DFT results

RuIr (11-20) surface in P-6m2, 5.4 Å film by PBEsol => density of states within about 0.2 eV of the Fermi level 1.471 states/eV per atom
RuRh2 (11-20) surface in P-3m1, 5.3 Å film by HSE06 (remark: doubtful) => density of states within about 0.2 eV of the Fermi level 0.975 states/eV per atom
CaNbB4 (11-20) surface in P6/mmm, 6.2 Å film by r2SCAN+D3(BJ) => density of states within about 0.2 eV of the Fermi level 0.449 states/eV per atom
Ti5Ru6As, film with its surfaces parallel to the (001) planes, about 13 Å thick (on the ordered crystal's own axes), with Mn for the outermost Ti by HSE12s => density of states within about 0.2 eV of the Fermi level 0.228 states/eV per atom, spin polarisation near the Fermi level 4.70 %, largest spin moment on one atom 4.524 μB
Y4Ga2N, film with its surfaces parallel to the (001) planes, about 15 Å thick (on the ordered crystal's own axes) by PBEsol+SOC => density of states within about 0.2 eV of the Fermi level 0.513 states/eV per atom
RuCrO4 in Cmmm, (100) surface, 12.6 Å film by optB86b-vdW (remark: doubtful) => density of states within about 0.2 eV of the Fermi level 0.661 states/eV per atom, spin polarisation near the Fermi level 18.66 %, largest spin moment on one atom 2.027 μB
ScHfN2 (110) surface in P4/mmm, 9.0 Å film by HSE06 => density of states within about 0.2 eV of the Fermi level 0.150 states/eV per atom
Sc6BiSe3 (010) surface in P21/m, 7.7 Å film by r2SCAN => density of states within about 0.2 eV of the Fermi level 0.978 states/eV per atom
PtAu in P4/nmm by WC => density of states within about 0.2 eV of the Fermi level 0.964 states/eV per atom, mean Fermi velocity 3.844 10⁵ m/s
Sc2Hf2N3 (001) surface in C2/m, 10.8 Å film by LDA => density of states within about 0.2 eV of the Fermi level 0.405 states/eV per atom
ZrS, (100) film, about 9 Å thick by rVV10 => density of states within about 0.2 eV of the Fermi level 0.703 states/eV per atom
AuSn5P4 in I4/mmm, (100) surface, 5.9 Å film by PBEsol (remark: doubtful) => density of states within about 0.2 eV of the Fermi level 0.421 states/eV per atom
PtAgCu2 (11-20) surface in R-3m, 6.8 Å film by r2SCAN (remark: doubtful) => density of states within about 0.2 eV of the Fermi level 0.404 states/eV per atom
PdAuSb2 in P-3m1, (10-10) surface, 3.7 Å film by r2SCAN+SOC => density of states within about 0.2 eV of the Fermi level 0.215 states/eV per atom
Pd2Al in Pnma, (001) surface, 7.8 Å film by r2SCAN => density of states within about 0.2 eV of the Fermi level 0.344 states/eV per atom
CaPtAs (11-20) surface in P-6m2, 6.3 Å film by LDA => density of states within about 0.2 eV of the Fermi level 0.343 states/eV per atom
Au4Si, film with its surfaces parallel to the (110) planes, about 8 Å thick, with Cd for the outermost Au by optB88-vdW => density of states within about 0.2 eV of the Fermi level 0.421 states/eV per atom
MoReS3Se in Cm, two-dimensional (2D) nanosheet, 2 layers by HSE06+D3(BJ) => density of states within about 0.2 eV of the Fermi level 0.353 states/eV per atom
LuPb2 (100) surface in I4/mmm, 11.5 Å film by vdW-DF2 => density of states within about 0.2 eV of the Fermi level 0.919 states/eV per atom
KMnTe2 (100) surface in I-4m2, 4.3 Å film by PBEsol => density of states within about 0.2 eV of the Fermi level 0.297 states/eV per atom, spin polarisation near the Fermi level 94.99 %, largest spin moment on one atom 3.729 μB
SrIr2Si2 (100) surface in I4/mmm, 4.1 Å film by HSE06 => density of states within about 0.2 eV of the Fermi level 0.472 states/eV per atom
Ta4NbW in P4/mmm by LDA => density of states within about 0.2 eV of the Fermi level 1.142 states/eV per atom
TaTe5 in Cmcm, two-dimensional (2D) nanosheet, 1 layer by optB88-vdW => density of states within about 0.2 eV of the Fermi level 0.427 states/eV per atom
MnNi5 (100) surface in Cmmm, 3.5 Å film by vdW-DF-cx => density of states within about 0.2 eV of the Fermi level 1.533 states/eV per atom, spin polarisation near the Fermi level -70.58 %, largest spin moment on one atom 3.994 μB